Calculated properties

Q: What does DFT-PBEsol give for the solute element Al at the (111)-oriented free surface of Rh [Fm-3m, #225] (vicinal (332) face without reconstruction, 12.3 Å terraces separated by close-packed B ledges (triangular microfacets), one Al solute per 8.0 Å of ledge, replacing an outermost-layer Rh atom at the foot of the ledge) (remark: converged only to about 0.04 eV)?
A: The work function minus that of the bare surface is 0.04 eV.

Task: estimate the DFT-PBEsol result for adsorbed atomic P on the (111) surface of Cu [Fm-3m] (unreconstructed, with the B step (close-packed, with a triangular microfacet), on the vicinal (332) surface with terraces 11.7 Å wide, one P per 7.6 Å of step, with P in the terrace's middle, bonded to 4 Cu of the terrace) (remark: converged only to about 0.04 eV).
Answer: work function minus that of the bare surface 0.16 eV

Q: What does DFT-PBEsol give for the solute element Ge at the (110)-oriented free surface of Mo [Im-3m, #229] (Ge adsorbed on the terrace of unreconstructed stepped (5 4 -1), with 11.5 Å terraces and step edges parallel to [1-11], one adatom every 8.1 Å along the step direction) (remark: converged only to about 0.04 eV)?
A: The work function minus that of the bare surface is 0.04 eV.

Task: estimate the DFT-PBEsol result for the solute Co on the (0001) surface of Ru [P63/mmc] (unreconstructed, with the B step (close-packed, with a triangular microfacet), on the vicinal (01-19) surface with terraces 10.5 Å wide on average, between A and B steps in turn, one Co per 8.1 Å of step, with Co in place of a top-layer Ru atom at the step's foot) (remark: converged only to about 0.04 eV).
Answer: work function minus that of the bare surface 0.02 eV

Q: What does DFT-PBEsol give for the solute Cu on the (111) surface of Al [Fm-3m] (unreconstructed, with the B step (close-packed, with a triangular microfacet), on the vicinal (332) surface with terraces 13.1 Å wide, one Cu per 8.5 Å of step, with Cu attached to the step as an adatom) (remark: converged only to about 0.04 eV)?
A: The work function minus that of the bare surface is 0.06 eV.

Q: What does DFT-PBEsol give for the solute element Ag at the (111)-oriented free surface of Ir [Fm-3m, #225] (substitutional Ag in the topmost Ir layer midway between close-packed steps (type B, triangular microfacet), Ag–Ag spacing 8.1 Å in the step direction, unreconstructed vicinal (332) with 12.5 Å terraces) (remark: converged only to about 0.04 eV)?
A: The work function minus that of the bare surface is -0.05 eV.

Task: estimate the DFT-PBEsol result for adsorbed atomic C on the (110) surface of NiAl [Pm-3m] (unreconstructed, with the step along [1-11], on the vicinal (5 4 -1) surface with terraces 10.5 Å wide, one C per 9.9 Å of step, with C at the step, bonded to 1 Ni of the step's edge, 1 Ni of the terrace, 1 Al of the step's edge and 1 Al of the terrace) (remark: converged only to about 0.04 eV).
Answer: work function minus that of the bare surface 0.00 eV